Computed values

When Ca2HfS4 (Pbam) is calculated with DFT (LDA), the mean electron effective mass is 0.53 m_e.